Compound & Symmetry & Case & Functional & Result \\
\hline
Cs$_{6}$TlMnO$_{6}$ & P2$_{1}$/m, no. 11 & - & DFT-r2SCAN & formation energy -1.54 eV per atom \\
LaAlN$_{2}$ & P2$_{1}$2$_{1}$2$_{1}$, no. 19 & - & DFT-PBEsol & formation energy -1.30 eV per atom \\
Y$_{3}$Se$_{4}$ & Cmmm, no. 65 & - & DFT-r2SCAN & density 5.12 g/cm³; energy above competing phases -2 meV/atom; cohesive energy 5.38 eV/atom; states at Fermi level 0.25 per eV per atom \\
Be3As2 & I-42d & temperature: 300, bands: hse06, carriers: electrons, doping: 19 & perturbation theory (r2SCAN) & electronic permittivity, as AMSET was given it 9.9 \\
W$_{4}$P$_{3}$Te$_{2}$ & R3m, no. 160 & - & r2SCAN+D4 & density 11.22 g/cm³; energy above competing phases 61 meV/atom; states at Fermi level 0.32 per eV per atom \\
lithium disilicate (Li$_{2}$Si$_{2}$O$_{5}$) & Ccc2, no. 37 & - & DFT-r2SCAN & net magnetic moment 0.00 μB per atom \\
Ti$_{2}$PN & P6$_{3}$/mmc, no. 194 & spin-orbit: if heavy & DFT-r2SCAN & resistivity at 300 K of a square wire 8 nm wide in r2SCAN, with any correction for spin-orbit coupling 53.2 μΩ cm \\
LaAl$_{2}$N$_{3}$ & Cmc2$_{1}$, no. 36 & - & DFT-r2SCAN & electronic permittivity 5.68; lowest optical vibration at Γ 102 cm⁻¹; highest vibration at Γ, with the longitudinal shift 821 cm⁻¹; mean frequency of the polar vibrations 178 cm⁻¹ \\